Computed values

Crystal, Symmetry, Functional, Remark, Result, experimental value
Hg2ZnS3, Cmc21, HSE06, -, calculated minimum direct energy gap 1.26 eV; density 6.57 g cm⁻³; formation energy with respect to competing phases 6 meV atom⁻¹, -
CrVO4-type InPO4, Cmcm, B3LYP, -, calculated minimum direct energy gap 4.78 eV; calculated fundamental gap including spin–orbit effects 4.53 eV; density 4.60 g cm⁻³; formation energy with respect to competing phases -45 meV atom⁻¹, "band gap 4.5 eV (orthorhombic), density 4.9 g/cm³ (orthorhombic, 298 K)"
LiNdTi2O6, Pmc21, HSE06, 4f levels left out, calculated minimum direct energy gap 4.81 eV; calculated fundamental gap including spin–orbit effects 4.71 eV, -
ZnGaON, Pmc21, HSE06, -, calculated minimum direct energy gap 1.81 eV; calculated fundamental gap including spin–orbit effects 1.77 eV; density 5.83 g cm⁻³; formation energy with respect to competing phases 77 meV atom⁻¹, -
SrBe3O4, P-62c, r2SCANh, -, calculated minimum direct energy gap 5.48 eV; calculated fundamental gap including spin–orbit effects 5.47 eV; density 3.67 g cm⁻³; formation energy with respect to competing phases -10 meV atom⁻¹, -
ordered Sb2Te1.5Se1.5, R3m, HSE06, -, calculated minimum direct energy gap 0.38 eV, -
ordered Mg0.5Zn0.5Te, P-4m2, r2SCAN, -, calculated minimum direct energy gap 2.10 eV, -
HfSiTe3, Pnma, HSE06, -, calculated minimum direct energy gap 0.40 eV, -
Ba2Ge5Si3O18, P-6, HSE06, -, calculated minimum direct energy gap 5.53 eV; calculated fundamental gap including spin–orbit effects 5.33 eV, -
NiAuF6, P-1, HSE06, -, calculated minimum direct energy gap 1.99 eV; calculated fundamental gap including spin–orbit effects 1.79 eV, -
K3NaFe2O8, P-3m1, r2SCAN+U+rVV10, -, calculated minimum direct energy gap 2.09 eV, -
Na5AuAs2, P63/mmc, HSE06, -, calculated minimum direct energy gap 1.08 eV, -
ordered MgSiAs1.5P0.5, C2, HSE06, -, calculated minimum direct energy gap 1.84 eV; calculated fundamental gap including spin–orbit effects 1.80 eV; density 3.29 g cm⁻³; formation energy with respect to competing phases 3 meV atom⁻¹, -
GaTiTaO6, P42nm, HSE06, -, calculated minimum direct energy gap 3.51 eV, -
CuBe2GaSe4, I-42m, HSE06, -, calculated minimum direct energy gap 2.87 eV, -
Ti2GeO6, P-31m, B3LYP, -, calculated minimum direct energy gap 3.81 eV; calculated fundamental gap including spin–orbit effects 3.08 eV; density 4.92 g cm⁻³; formation energy with respect to competing phases 194 meV atom⁻¹, -